Calculations on RbV2SbO8 [C2/m] (no spin) with r²SCAN yield an E_form of -2.26 eV atom⁻¹. With r2SCAN+U, we obtain for Cs2KCoF6 [P-1] an E_form of -2.74 eV atom⁻¹. With r2SCAN+rVV10, we obtain for cubic Cs3SbSe4 [I-43m, no. 217] an E_form of -1.04 eV atom⁻¹. With r²SCAN, we obtain for monoclinic NiMnS4 (nickel manganese sulfide) [P21/c, no. 14] an E_form of -0.55 eV atom⁻¹. With r²SCAN, we obtain for ZrRu2P2 [I4/mmm] an E_form of -0.93 eV atom⁻¹. With r²SCAN, we obtain for monoclinic Ce2AuN2Br [P21/m, no. 11] an E_form of -1.55 eV atom⁻¹. Calculations on tetragonal LiAgS (lithium silver sulfide) [P4/nmm, no. 129] with r²SCAN yield an E_form of -0.79 eV atom⁻¹. Calculations on orthorhombic RbLi2P (rubidium lithium phosphide) [Pmmn, no. 59] with LAK yield an E_form of -0.64 eV atom⁻¹.